Simulation summary

| Formula | Symmetry | Case | Functional | Result |
|---|---|---|---|---|
| Zr$_{2}$Cu$_{2}$O$_{5}$ | P-1 | spin polarisation off | r²SCAN | computed direct gap E$_{g}$^dir 1.17 eV |
| Ni$_{2}$TeO$_{6}$ | P312 | - | r²SCAN | ρ 5.23 g/cm3; energy above the lowest-energy combination of other phases 91 meV per atom; energy of cohesion 4.14 eV atom⁻¹ |
| CaMgV2O4 | R-3m | - | r²SCAN+U | modulus of elasticity in shear 101 GPa; Young's modulus (Y) 250 GPa |
| BeMn$_{6}$Nb$_{6}$GeSi$_{2}$As$_{2}$ | P3 | - | r²SCAN | largest atom-resolved magnetic moment 3.15 μB; saturation magnetic polarisation J$_{s}$ 0.00 T; magnitude of the spin polarization at the Fermi level 0.00 %; E(lowest non-FM order) − E(FM) -29 meV per magnetic atom |